| compound | space group | method | remark | maximum zone-center phonon frequency (no LO-TO splitting) [cm^-1] |
|---|---|---|---|---|
| cubic PbFeCo2 | Fm-3m | DFT (PBEsol) | without LO-TO splitting | 203 |